Q: What does r2SCAN on r2SCAN+rVV10 geometries give for intact adsorbed AlEt3 on pristine Ru(0001) (adsorption density 0.99 nm⁻²) (remark: partly dissociated, with a bond stretched by over 18%)?
A: The surface work function in the presence of the adsorbate is 4.06 eV.

Q: What does HSE06 give for O at an interstitial site in amorphous In-Zn oxide (In:Zn = 2:1 at. ratio) (site with a peroxide configuration at q = 0, one O bonded to two In (2.11, 2.23 Å), the other to Zn (1.97 Å) and In (2.20 Å)) (remark: a learned potential made the glass; not checked against measurements, and a related check on crystals missed; the RPA puts such levels lower in energy; one site in one model)?
A: The transition level (0/2-) below Ec is 0.35 eV.

Task: estimate the transition-state theory on rev-vdW-DF2//r2SCAN+rVV10 result for HfCl4 adsorbed on a full inhibitor layer of (dimethylamino)trimethylsilane (bound by SiMe3(NMe2) → SiC5H14N* + ½ H2; 2.0 per nm²) on bare Cu(100) (1.01 nm² cell) (remark: not checked against measurements; it binds more strongly between the inhibitors; rates may be too high at low temperature; with estimated vibrations).
Answer: Arrhenius desorption activation energy of the intact molecule at 250 °C 0.64 eV, log10 k_des (k_des in s⁻¹) for desorption of the intact molecule at 150 °C 8.3, log10 k_des (k_des in s⁻¹) for desorption of the intact molecule at 250 °C 9.8 and log10 k_des (k_des in s⁻¹) for desorption of the intact molecule at 350 °C 10.7

Q: What does r2SCAN+rVV10//rev-vdW-DF2 give for SiCl adsorbed on Si-terminated IrSi(011) (axes b < a < c) (remark: the same calculation in rev-vdW-DF2 missed its lab check)?
A: The ΔE_form with SiH4, HCl and H2 gases as the energy reference is -1.96 eV.

Task: estimate the RPBE//r2SCAN+rVV10 result for the reaction Al* + 3 F* + SiI4(g) → Al vacancy + AlF2I(g) + SiFI3(g) at a top Al atom (originally bonded to 3 O and 3 F) on fluorinated α-Al2O3(0001), with 15.3 F per nm² (1.37 nm² cell) (remark: r2SCAN+rVV10 missed its lab check on which materials etch).
Answer: overall reaction energy, normalised to the number of atoms removed 2.24 eV

Q: What does r2SCAN give for a Ga atom (bonded to 5 O at 1.83 to 2.06 Å) in amorphous InGaZnO4 (a-InGaZnO4) (undefected host, quenched structure no. 3) (remark: such values missed their lab check; a learned potential made the glass)?
A: The ⁷¹Ga quadrupolar coupling constant C_Q is -21.3 MHz and the EFG asymmetry parameter η is 0.62.

Task: estimate the r2SCAN+rVV10 result for the etch step (*O)2TiF2 + HCl(g) → (*O)TiClF2 + *OH (HCl breaking the Ti-O back bond; once the site has reacted with 1 HF; Ti in place of the reacting Si atom; the site also has a dative bond to *OH) on α-cristobalite SiO2 cut along the (101) plane and hydroxylated to 4.9 Q³ Si–OH groups per nm² (supercell cross-section 1.63 nm²).
Answer: position of the slab's highest filled level prior to reaction, with the vacuum level set to zero -8.30 eV, E_LUMO − E_vac of the slab before reaction -3.74 eV and Δμ⊥ per cell (initial surface → adsorbed products, outward positive) 0.18 e Å

Q: What does scalar-relativistic r2SCAN give for a two-atom system of uncharged H and Al in free space (lowest-energy electronic solution found, interaction potential in units of the bare nucleus–nucleus Coulomb energy) (remark: not checked against measurements)?
A: The screening function at r = 0.6 Å is 0.106, the screening function at r = 0.7 Å is 0.0781, the screening function at r = 0.8 Å is 0.0535, the screening function at r = 0.9 Å is 0.0330, the screening function at r = 1 Å is 0.0166 and the screening function at r = 1.1 Å is 0.00379.

Task: estimate the rev-vdW-DF2//r2SCAN+rVV10 result for the reaction RuO4 → RuO4* (in which the surface's N-Si bond parts) on amorphous Si3N4 with 4.3 F and 4.3 NH per nm² (1.16 nm² cell) (remark: not checked against measurements; its edge-sharing tetrahedra may be unusually reactive; one patch of a glass that a learned potential made; the slab has a lower form).
Answer: energy of the adsorbed products relative to the separated reactants 0.02 eV

Q: What does HSE06 on r2SCAN+rVV10 geometries give for a free-standing (001) slab of monoclinic (P21/c) HfO2 with 6 cation layers (biaxial strain ε = +1.5%, bare surfaces) (remark: this method missed its lab check; the k-mesh can miss a band edge)?
A: The ionisation energy I from bulk Ev (mean of top and bottom faces) is 8.38 eV.

Task: estimate the r2SCAN result for nitrogen incorporated in place of oxygen in an amorphous oxide of In, Ga and Zn in the atomic ratio 1:3:2 (charge -1, as a nitride ion, with N bonded to Ga at 1.88 Å, Zn at 1.94 Å, Zn at 1.99 Å, Ga at 2.00 Å) (remark: a learned potential made the glass).
Answer: highest local vibrational mode frequency of the defect (harmonic, frozen host) 684 cm⁻¹ and Bader charge q_Bader of that N -1.58 e

Task: estimate the r2SCAN result for magnesium-doped P6₃mc GaN with 1.39% substitution on the gallium sublattice (6.1×10²⁰ dopant atoms/cm³) (neutral dopants in a periodic supercell, undoped r2SCAN lattice parameters, without SOC) (remark: the same calculation in HSE06 missed its lab check).
Answer: computed carrier-induced bandgap shift at matched hole density (undoped host, uniform neutralising background) 0.015 eV, optical band gap widening (undoped host, same hole concentration, jellium background) 0.186 eV, conductivity effective mass of the undoped host with an equal hole concentration in jellium 1.48 mₑ and bare plasma frequency ωp of the pristine host at equal hole density in a uniform neutralising background 0.754 eV

Task: estimate the r2SCAN result for interstitial N in BN in F-43m (charge -1, D2d symmetry, local vibrational mode: the 2nd highest of 2, degenerate).
Answer: mode kinetic energy fraction on the defect N 0.52, kinetic energy fraction of the mode localized on the larger contributor of the 2 B neighbors at 1.39 Å from the defect N 0.22, lower of the kinetic energy distribution (KED) fractions for the 2 boron atoms 1.39 Å from the defect's nitrogen 0.21 and angular deviation from ⟨110⟩ of the motion of the nitrogen atom in the defect 3 °

Task: estimate the B3LYP-D4/C-PCM result for the first transition state in the aqueous cleavage of the Ta-N bond of TaO(OH)2-NHTaO(OH)2 (a cluster model of the oxidised surface of a nitride of Ta) by H2O2 (keeping its O-O bond) (3 further explicit waters, etchant at 1 mol/L, a path on which the metal first binds the new group; at this point: Ta-O forms).
Answer: d(Ta–N) for the bond to the leaving group 2.276 Å, imaginary frequency (absolute value) 78 cm⁻¹, interatomic distance r(Ta-O) for the developing bond 3.203 Å and entering group–reaction centre–leaving group angle 96 °

Q: What does rev-vdW-DF2 give for AlCl3* on Al-terminated RuAl(100)?
A: The ΔE_ZPE,ads is 0.02 eV, the q_Bader(ads) is -0.48 e, the ΔΦ_ads at an area of 1.07 nm² per adsorbate is 0.71 eV and the upper end of the adsorbate's harmonic vibrational spectrum is 432 cm⁻¹.

Task: estimate the RPBE result for a single Au adatom on a pseudomorphic Au overlayer one atomic layer thick on W(110) (remark: not checked against measurements; the added element's arrangement is assumed).
Answer: Ea for hopping along the fast-diffusion direction 0.211 eV and Ea for exchange with a surface atom 0.467 eV

Q: What does rev-vdW-DF2 give for the surface dissociation step AlHF2* + * → AlF2* + H* on Al/Ir-terminated IrAl(110) (remark: this method missed its lab check)?
A: The apparent activation energy relative to the gas-phase reactant is -2.85 eV.

Q: What does ωB97X-D3(BJ) give for gaseous BF3(NCMe) (name: (acetonitrile)trifluoroboron)?
A: The zero-point energy EZP is 1.626 eV.

Task: estimate the HSE06 on r2SCAN geometries result for an In atom (bonded to 6 O; 3.65 Å from the defect) at an O vacancy (charge 0; the missing O was bonded to 2 In and 1 Ga; nearest metals In at 1.6 Å, In at 1.8 Å, In at 2.7 Å, Ga at 2.8 Å and Ga at 3.4 Å) in a-In–Ga–Zn–O with cation ratio In:Ga:Zn = 2:1:1 (remark: such values missed their lab check, which had only other elements; a learned potential made the glass).
Answer: quadrupole coupling constant C_Q of ¹¹⁵In -246 MHz

Q: What does binary-encounter-Bethe (BEB) theory on Hartree-Fock orbitals with an ωB97M-V threshold give for gaseous Zr(GeH3)Cl3 (name: trichloro(germyl)zirconium) (remark: not checked against measurements; Hartree-Fock's electronic state may differ from DFT's)?
A: The electron-impact ionisation rate coefficient for Maxwellian electrons at kT = 2 eV is 3.6e-16 m³/s, the electron-impact ionisation rate coefficient for Maxwellian electrons at kT = 3 eV is 3.3e-15 m³/s, the electron-impact ionisation rate coefficient for Maxwellian electrons at kT = 5 eV is 2.3e-14 m³/s and the electron-impact ionisation rate coefficient for Maxwellian electrons at kT = 10 eV is 1.2e-13 m³/s.

Q: What does r2SCAN give for an O atom (bonded to 3 Ga; 3.10 Å from the defect) at an O vacancy holding one H (charge -1; as H on metal; the missing O was bonded to 3 Ga; nearest metals Ga at 1.4 Å, Ga at 1.6 Å, Ga at 2.2 Å, Ga at 3.4 Å and Zn at 3.4 Å) in a-Ga-Zn-O (cation ratio Ga:Zn = 2:1) (remark: such values missed their lab check; a learned potential made the glass; metals trap two of the electrons, and in HSE06 such forms are almost never as stable as charge +1)?
A: The ¹⁷O quadrupole coupling constant (C_Q) is 6.03 MHz and the EFG asymmetry parameter η is 0.16.

Task: estimate the HSE06 result for P(O) in beta-Ga2O3 in C2/m (charge +2, spin 1/2, on the O site with 3 Ga at a mean 1.91 Å, about C1 symmetry, nucleus: O with 3 Ga at 1.84 to 1.99 Å, 2.87 Å from the atom with the most spin) (remark: this charge is never the stable one).
Answer: Fermi contact hyperfine coupling a_iso of ¹⁷O -32.7 MHz, ¹⁷O dipolar hyperfine coupling T (A∥ = a_iso + 2T) -9.22 MHz, ¹⁷O NQCC 5.44 MHz, EFG asymmetry parameter η 0.53, N↑ − N↓ in the atom's Voronoi cell 0.059 electrons and local s-channel spin population (PAW-sphere projection) 0.004 electrons

Q: What does a collision-limit estimate on ωB97M-V//PBE0-D3(BJ) with Lindemann falloff give for the gas-phase reaction RhCp(CO)2 → RhCp(CO) + CO (remark: not checked against measurements; a ground state's spin is unsure)?
A: The lg(k_upper / s⁻¹) at 300 °C, 100 Pa of N2 is -1.1.

Task: estimate the r2SCAN result for H(i) in 2H-WS2 (2H polytype, at the measured lattice, charge 0, Cs symmetry, local vibrational mode: the highest of 4, mainly a stretch of S-H).
Answer: mode kinetic energy fraction on the defect H 0.98, fractional contribution to the kinetic energy of the mode from one sulfur atom located 1.43 Å from the defect hydrogen 0.02 and polar angle θ of the displacement relative to c (defect H) 45 °

Task: estimate the r2SCAN result for an O atom (bonded to 2 In and 1 Ga; 3.51 Å from the defect) at interstitial H (charge +1; as a hydroxyl; nearest metals Ga at 2.4 Å, Zn at 2.5 Å, Ga at 3.2 Å, In at 3.3 Å and In at 3.6 Å) in amorphous In-Ga-Zn oxide (In:Ga:Zn = 1:1:2) (remark: not checked against measurements; a learned potential made the glass; without the cell's charged background, about 0.2 eV higher per unit of positive charge; with the core hole its sign may differ).
Answer: O 1s binding energy shift without final-state effects, relative to the O average in the defect-free film 0.00 eV and initial-state O 1s core-level shift (CLS) from the same atom's binding energy in the pristine structure 0.27 eV

Task: estimate the ωB97X-D3(BJ) result for gaseous YF2⁺ (singlet, cation of: yttrium difluoride).
Answer: zero-point energy EZP 0.093 eV

Task: estimate the rev-vdW-DF2 result for CH3OH(a) → CH3(a) + OH(a) at the Si-terminated CoSi2(111) surface (remark: not checked against measurements).
Answer: energy change of the surface reaction, each species adsorbed on its own -1.20 eV

Task: estimate the r2SCAN result for an O atom (bonded to 3 Ga; 2.62 Å from the defect) at an O vacancy (charge 0; the missing O was bonded to 4 Ga; nearest metals Ga at 1.3 Å, Ga at 1.6 Å, Ga at 2.3 Å, Ga at 2.3 Å and Ga at 3.4 Å) in a-In-Ga-O (cation ratio In:Ga = 1:5) (remark: such values missed their lab check; a learned potential made the glass).
Answer: ¹⁷O quadrupole coupling constant (C_Q) 5.60 MHz and EFG asymmetry parameter η 0.12

Task: estimate the r2SCAN+rVV10 result for the reaction Si-O + H2O → Si-OH + H-O of one molecule with one Si-O bond in non-crystalline MgSiO3 (one site chosen for a low-lying TS, bond length 1.6 Å, attacked Si neighbors: 4 O, leaving O neighbors: 1 Si + 3 Mg, angles to the bond: 116°, 118°, 139°) (remark: a learned potential made the glass; other bonds change too; the attacked bond doesn't fully break; counted from a lower form of the glass).
Answer: zero-point energy correction to the reaction energy (relative to the free gas and the empty glass) 0.08 eV

Q: What does binary-encounter-Bethe (BEB) theory on Hartree-Fock orbitals with an ωB97M-V threshold give for gaseous Se(vinyl) (name: vinylselenium) (remark: not checked against measurements)?
A: The peak electron-impact TICS is 8.89 Å² and the electron energy at the peak of the ionisation cross section is 64 eV.

Task: estimate the HSE06 on r2SCAN+rVV10 geometries result for the tetragonal (P42/nmc) phase of HfO2 doped with Ca on 9.38% of cation sites, with 4.69% of the O sites vacant for charge compensation (0 GPa, Hf29Ca3O61 quasirandom supercell, single configuration) (remark: not checked against measurements; the tetragonal cell is distorted, and is tetragonal only on average; nearer to cubic than to tetragonal).
Answer: computed E_gap (counting any defect levels) 5.7 eV

Q: What does rev-vdW-DF2 give for SiH3 coadsorbed with acac on Ir(111) (acac preadsorbed at 1.9 nm⁻²) (1.61 nm² cell, acac: acetylacetonate) (remark: a bond is so stretched that an adsorbate may be little more than its pieces)?
A: The d_min(Si–Ir), adsorbate Si to surface Ir is 2.33 Å, the d_min(H–Ir), adsorbate H to surface Ir is 1.61 Å and the max. Si-H bond length (adsorbate) is 1.51 Å.